Simulation summary

When CdAuO2 in P-1, triclinic is calculated with r²SCAN, the electrons per atom (filled shells, Cd 4d) is 9.9, the band centre from the valence band top (filled shells, Cd 4d) is -7.13 eV, the electrons per atom (filled shells, Au 5d) is 9.1, the band centre from the valence band top (filled shells, Au 5d) is -3.29 eV, the electrons per atom (filled shells, O 2p) is 5.1 and the band centre from the valence band top (filled shells, O 2p) is -3.20 eV.

When Ca2Ir2In3Ga in Cm, monoclinic is calculated with r²SCAN, the electrons per atom (filled shells, Ir 5d) is 8.3, the band centre from the Fermi level (filled shells, Ir 5d) is -2.29 eV, the electrons per atom (filled shells, In 5s) is 1.2, the band centre from the Fermi level (filled shells, In 5s) is -5.75 eV, the electrons per atom (filled shells, In 5p) is 2.3 and the band centre from the Fermi level (filled shells, In 5p) is -2.97 eV.

When HfFeIrIn in F-43m, cubic is calculated with r²SCAN, the electrons per atom (filled shells, Hf 5d) is 3.1, the band centre from the Fermi level (filled shells, Hf 5d) is -2.73 eV, the electrons per atom (filled shells, Fe 3d) is 6.8, the band centre from the Fermi level (filled shells, Fe 3d) is -2.13 eV, the electrons per atom (filled shells, Ir 5d) is 8.0 and the band centre from the Fermi level (filled shells, Ir 5d) is -2.96 eV.

We ran r²SCAN on MgAu4Zn2Al in R-3m, rhombohedral and found that its electrons per atom (filled shells, Au 5d) is 9.7, its band centre from the Fermi level (filled shells, Au 5d) is -5.45 eV, its electrons per atom (filled shells, Zn 3d) is 10, its band centre from the Fermi level (filled shells, Zn 3d) is -8.02 eV, its electrons per atom (filled shells, Al 3p) is 2.9 and its band centre from the Fermi level (filled shells, Al 3p) is -4.61 eV.

When NiMnNp2S5 in Cmc2_1, orthorhombic is calculated with r²SCAN, the electrons per atom (filled shells, Ni 3d) is 8.6, the band centre from the Fermi level (filled shells, Ni 3d) is -2.49 eV, the electrons per atom (filled shells, Mn 3d) is 5.3, the band centre from the Fermi level (filled shells, Mn 3d) is -3.38 eV, the electrons per atom (filled shells, Np 6d) is 2.1 and the electrons per atom (filled shells, Np 5f) is 4.1.

We ran r²SCAN+rVV10 on C16H22O14P4Pr2 in P-1, triclinic and found that its electrons per atom (filled shells, P 3p) is 1.3, its band centre from the valence band top (filled shells, P 3p) is -5.67 eV, its electrons per atom (filled shells, O 2p) is 5.0 and its band centre from the valence band top (filled shells, O 2p) is -3.50 eV.

We ran r²SCAN on Mg14MnSb in P-6m2, hexagonal and found that its electrons per atom (filled shells, Mn 3d) is 5.6, its band centre from the Fermi level (filled shells, Mn 3d) is -3.47 eV, its electrons per atom (filled shells, Sb 5s) is 1.9, its band centre from the Fermi level (filled shells, Sb 5s) is -9.76 eV, its electrons per atom (filled shells, Sb 5p) is 4.7 and its band centre from the Fermi level (filled shells, Sb 5p) is -3.42 eV.

We ran r²SCAN+rVV10 on La10Os2I15 in P-1 and found that its electrons per atom (filled shells, I 5p) is 5.3 and its band centre from the valence band top (filled shells, I 5p) is -4.21 eV.

When Ni4PdPt in Pmmm, orthorhombic is calculated with r²SCAN, the electrons per atom (filled shells, Ni 3d) is 8.8, the band centre from the Fermi level (filled shells, Ni 3d) is -2.13 eV, the electrons per atom (filled shells, Pd 4d) is 9.3, the band centre from the Fermi level (filled shells, Pd 4d) is -3.48 eV, the electrons per atom (filled shells, Pt 5d) is 9.0 and the band centre from the Fermi level (filled shells, Pt 5d) is -3.97 eV.

When Y3Ir7Ga2 in R-3m is calculated with r²SCAN, the electrons per atom (filled shells, Ga 4p) is 2.2 and the band centre from the Fermi level (filled shells, Ga 4p) is -4.25 eV.

We ran r²SCAN on HfPd9Ga2 in P4/mmm, tetragonal and found that its electrons per atom (filled shells, Hf 5d) is 2.7, its band centre from the Fermi level (filled shells, Hf 5d) is -3.10 eV, its electrons per atom (filled shells, Pd 4d) is 9.3, its band centre from the Fermi level (filled shells, Pd 4d) is -2.79 eV, its electrons per atom (filled shells, Ga 4s) is 1.3 and its band centre from the Fermi level (filled shells, Ga 4s) is -6.17 eV.

We ran r²SCAN+rVV10 on tetragonal ammonium bromide and found that its electrons per atom (filled shells, N 2p) is 4.2, its band centre from the valence band top (filled shells, N 2p) is -7.72 eV, its electrons per atom (filled shells, H 1s) is 0.5, its band centre from the valence band top (filled shells, H 1s) is -7.72 eV, its electrons per atom (filled shells, Br 4p) is 5.7 and its band centre from the valence band top (filled shells, Br 4p) is -0.74 eV.

When KMnCl3 (potassium manganese chloride) in Pm-3m, cubic is calculated with r²SCAN+U, the electrons per atom (filled shells, K 3p) is 6.0, the band centre from the valence band top (filled shells, K 3p) is -12.12 eV, the electrons per atom (filled shells, Mn 3d) is 5.2, the band centre from the valence band top (filled shells, Mn 3d) is -2.39 eV, the electrons per atom (filled shells, Cl 3p) is 5.7 and the band centre from the valence band top (filled shells, Cl 3p) is -1.83 eV.

When RhPt4 in I4/m, tetragonal is calculated with r²SCAN, the electrons per atom (filled shells, Rh 4d) is 8.2, the band centre from the Fermi level (filled shells, Rh 4d) is -2.74 eV, the electrons per atom (filled shells, Pt 5d) is 8.9 and the band centre from the Fermi level (filled shells, Pt 5d) is -3.51 eV.

We ran r²SCAN+U on VSb3(PO4)6 in P1, triclinic and found that its electrons per atom (filled shells, V 3d) is 3.0, its band centre from the valence band top (filled shells, V 3d) is -2.31 eV, its electrons per atom (filled shells, Sb 5s) is 0.7, its band centre from the valence band top (filled shells, Sb 5s) is -12.42 eV, its electrons per atom (filled shells, Sb 5p) is 1.1 and its band centre from the valence band top (filled shells, Sb 5p) is -9.01 eV.

When YPu3Te4 in Cmmm, orthorhombic is calculated with r²SCAN+rVV10, the electrons per atom (filled shells, Y 4d) is 2.1, the electrons per atom (filled shells, Pu 6d) is 2.2, the electrons per atom (filled shells, Pu 5f) is 5.7, the band centre from the Fermi level (filled shells, Pu 5f) is -0.78 eV, the electrons per atom (filled shells, Te 5s) is 1.5 and the band centre from the Fermi level (filled shells, Te 5s) is -12.29 eV.

When Sr3Fe3N5 in P-1, triclinic is calculated with r²SCAN, the electrons per atom (filled shells, Fe 3d) is 6.2, the band centre from the valence band top (filled shells, Fe 3d) is -3.70 eV, the electrons per atom (filled shells, N 2p) is 4.5 and the band centre from the valence band top (filled shells, N 2p) is -3.29 eV.

We ran r²SCAN+U on orthorhombic lanthanum ferrite and found that its electrons per atom (filled shells, La 5d) is 1.2, its band centre from the valence band top (filled shells, La 5d) is -2.97 eV, its electrons per atom (filled shells, La 4f) is 0.2, its band centre from the valence band top (filled shells, La 4f) is -2.08 eV, its electrons per atom (filled shells, Fe 3d) is 5.7 and its band centre from the valence band top (filled shells, Fe 3d) is -5.48 eV.

We ran r²SCAN on LiEuTiO4 in Pbcm, orthorhombic and found that its electrons per atom (filled shells, Eu 5d) is 1.2, its band centre from the valence band top (filled shells, Eu 5d) is -2.94 eV, its electrons per atom (filled shells, Eu 4f) is 6.2, its band centre from the valence band top (filled shells, Eu 4f) is -1.25 eV, its electrons per atom (filled shells, Ti 3d) is 2.0 and its band centre from the valence band top (filled shells, Ti 3d) is -3.92 eV.

We ran r²SCAN on Dy3Co6Sn5 in Immm and found that its electrons per atom (filled shells, Sn 5p) is 3.0 and its band centre from the Fermi level (filled shells, Sn 5p) is -3.18 eV.

When Y2Sc6Zr in P-62m, hexagonal is calculated with r²SCAN, the electrons per atom (filled shells, Y 4d) is 2.4, the band centre from the Fermi level (filled shells, Y 4d) is -0.99 eV, the electrons per atom (filled shells, Sc 3d) is 1.8, the band centre from the Fermi level (filled shells, Sc 3d) is -0.85 eV, the electrons per atom (filled shells, Zr 4d) is 3.4 and the band centre from the Fermi level (filled shells, Zr 4d) is -0.98 eV.

When Cs2RbIF6 in P-1 is calculated with r²SCAN, the electrons per atom (filled shells, F 2p) is 5.6 and the band centre from the valence band top (filled shells, F 2p) is -2.62 eV.

We ran r²SCAN+U on CuMgPt2O6 in Cmmm, orthorhombic and found that its electrons per atom (filled shells, Cu 3d) is 9.2, its band centre from the valence band top (filled shells, Cu 3d) is -4.41 eV, its electrons per atom (filled shells, Pt 5d) is 7.6, its band centre from the valence band top (filled shells, Pt 5d) is -4.09 eV, its electrons per atom (filled shells, O 2p) is 5.0 and its band centre from the valence band top (filled shells, O 2p) is -4.32 eV.

We ran r²SCAN on Ba2Ag3In4Sn in P-4m2 and found that its electrons per atom (filled shells, In 5p) is 2.5, its band centre from the Fermi level (filled shells, In 5p) is -2.29 eV, its electrons per atom (filled shells, Sn 5s) is 1.4, its band centre from the Fermi level (filled shells, Sn 5s) is -7.47 eV, its electrons per atom (filled shells, Sn 5p) is 2.9 and its band centre from the Fermi level (filled shells, Sn 5p) is -2.96 eV.